compound	symmetry	functional	result
C17H15BrO2S	P-1	r2SCAN+rVV10 shifted to the HSE06 gap	refractive index n (λ → ∞) 1.89; high-frequency relative permittivity 3.59; RI at 589 nm 1.99; birefringence in the long-wavelength limit 0.558; optical birefringence at 589 nm 0.713; V-number 11
BaLaNiNbO6	P1	r2SCAN+U shifted to the HSE06 gap	refractive index n (λ → ∞) 2.17; high-frequency relative permittivity 4.71; RI at 589 nm 2.23; birefringence in the long-wavelength limit 0.029; optical birefringence at 589 nm 0.030; V-number 29
Br4K3Na	Cmmm	r2SCAN+rVV10 shifted to the HSE06 gap	refractive index n (λ → ∞) 1.63; high-frequency relative permittivity 2.66; RI at 589 nm 1.65; birefringence in the long-wavelength limit 0.001; optical birefringence at 589 nm 0.001; V-number 38
pyrite-type RuS2	Pa-3	r2SCAN shifted to the HSE06 gap	refractive index n (λ → ∞) 3.49; high-frequency relative permittivity 12.2; RI at 589 nm 3.83; direct absorption edge (α = 1 μm⁻¹) 2.83 eV; calculated absorption onset energy minus bandgap 1.10 eV; direct absorption edge (α = 10 μm⁻¹) 3.21 eV
InLaMnTe3	Cmcm	r2SCAN+rVV10 shifted to the HSE06 gap	refractive index n (λ → ∞) 3.03; high-frequency relative permittivity 9.16; RI at 589 nm 3.81; birefringence in the long-wavelength limit 0.169; optical birefringence at 589 nm 0.383; direct absorption edge (α = 1 μm⁻¹) 1.74 eV
CrO3V	C2	r2SCAN+U shifted to the HSE06 gap	refractive index n (λ → ∞) 2.33; high-frequency relative permittivity 5.43; RI at 589 nm 2.45; birefringence in the long-wavelength limit 0.077; optical birefringence at 589 nm 0.118; V-number 11
cesium hexachloroplumbate(IV)	Fm-3m	r2SCAN+rVV10 shifted to the HSE06 gap	refractive index n (λ → ∞) 1.85; high-frequency relative permittivity 3.41; RI at 589 nm 1.93; direct absorption edge (α = 1 μm⁻¹) 2.74 eV; calculated absorption onset energy minus bandgap 0.31 eV; direct absorption edge (α = 10 μm⁻¹) 3.39 eV
GaNbO4	I41md	r2SCAN shifted to the HSE06 gap	refractive index n (λ → ∞) 2.20; high-frequency relative permittivity 4.86; RI at 589 nm 2.27; birefringence in the long-wavelength limit 0.096; optical birefringence at 589 nm 0.098; V-number 24